DFT results

At the r2SCAN level, Hf3Si3As2Te (space group #129) shows a net moment of 0.00 μB per atom.
According to r2SCAN+rVV10, In7Mg3Te8 (space group #166) has a density of 5.67 g/cm³, an energy above competing phases of 90 meV/atom, a cohesive energy of 2.94 eV/atom and a states at Fermi level of 0.27 per eV per atom.
At the r2SCAN level, CdAl3Sb3Te (space group Pmm2) shows a density of 4.64 g/cm³, an energy above competing phases of 24 meV/atom and a cohesive energy of 3.04 eV/atom.
According to r2SCAN, W5Ni2Rh2Ir7 (space group Pm) has a density of 19.02 g/cm³, a cohesive energy of 7.16 eV/atom and a states at Fermi level of 0.592 per eV per atom.
According to r2SCAN, In2WO6 (space group P212121) has a shear modulus of 62 GPa and a Young's modulus of 164 GPa.
According to r2SCAN+U+rVV10, W3Bi2O12 (space group #173) has a bulk modulus of 66 GPa.
As measured, CaO (Fm-3m) has a mean surface energy of 1.37 J/m² (powder, 296 K, surface enthalpy from heat of solution, heat of dissolution). According to r2SCAN, the (1 3 0) quicklime surface (space group #63) has a surface energy of 0.70 J/m².
At the r2SCAN level, the (1 0 1) Bi8Ag7CsF32 surface (space group #8) shows a surface energy of 0.33 J/m².
According to HSE06, Ca3V12O32B (space group #1) has an energy of formation of -2.60 eV per atom.
At the rev-vdW-DF2 level, KXe34F (space group #187) shows an energy of formation of -0.19 eV per atom.
At the r2SCAN+U+rVV10 level, the (1 1 1) copper(I) phosphate surface (space group #31) shows a surface energy of 0.85 J/m².
At the r2SCAN level, SnSO4 (space group Pnma) shows a bulk modulus of 17 GPa.
According to r2SCAN+rVV10, Cs2WO3F4 (space group #9) has a volume of 17.5 Å³ per atom.
At the r2SCAN+rVV10 level, PbZnB2O6 (space group #13) shows a bulk modulus of 153 GPa.
At the r2SCAN level, HgRuV2 (space group #129) (remark: the magnetic order is undecided) shows a largest atomic moment of 1.78 μB, a magnetisation of 0.39 T, a size of the spin polarisation at Fermi level of 31 % and a lead of parallel spins over the best other order of 2 meV per magnetic atom.
At the G0W0 with spin-orbit coupling level, Bi3AsO6 (space group #4) shows a computed band gap of 3.07 eV.
According to r2SCAN, the (1 1 0) AlOsFeV surface (space group #216) (non-spin-polarized) has a work function of 4.82 eV.
At the r2SCAN+rVV10 level, Ba5Sr3Ca8Si8 (space group P4mm) shows an energy of formation of -0.53 eV per atom.
At the r2SCAN level, Mo8GdCa7Sr8Ba8O47N (space group #1) (remark: the magnetic order is undecided) shows a largest atomic moment of 6.83 μB, a magnetisation of 0.07 T and a lead of parallel spins over the best other order of 0.0 meV per magnetic atom.
At the r2SCAN level, PdPt2Si (space group #62) shows an energy of formation of -0.57 eV per atom.
At the r2SCAN+rVV10 level, the (100) surface of TlIn2F7 (space group C2/m) shows a surface energy of 0.46 J/m².
According to r2SCAN+rVV10, the (32-54) Ca6N2Te3 surface (space group #167) has a surface energy of 0.87 J/m².
At the r2SCAN level, the (2 1 1) Fe4LaP2 surface (space group #136) shows a surface energy of 1.33 J/m².
According to TDDFT on the F centre (PBE0, in an embedded cluster), NaRbO (space group #129) has a mean energy of the F centre's absorption band by TDDFT of 3.33 eV, a photon energy of the lowest part of the F centre's band by TDDFT of 3.25 eV and a splitting of the F centre's band by TDDFT of 0.11 eV.
At the r2SCAN level, Cr8PdPb7O32 (space group #1) shows an energy of formation of -1.68 eV per atom.
At the PET-MAD level, the (0001) Nb3CaO6 surface (space group #182) shows an adsorption energy of whole H2 by a learned potential, which relaxed the structures of -0.30 eV.
According to r2SCAN, the (1 0 0) Ir2Si surface (space group #10) has a surface energy of 1.84 J/m².
At the HSE06 level, ZnSn(BO3)2 (space group R-3) shows a computed band gap of 5.17 eV.
At the r2SCAN level, Nb12Sb7Te21 (space group #160) shows a net moment of 0.00 μB per atom.
At the r2SCAN+rVV10 level, PrC12Br2 (space group #25) shows a volume of 14.2 Å³ per atom.
At the r2SCAN level, PtNi3La4 (space group #25) shows a bulk modulus of 63 GPa.
At the r2SCAN level, IrK3O4 (space group #139) (remark: the magnetic order is undecided) shows a net moment of 0.25 μB per atom.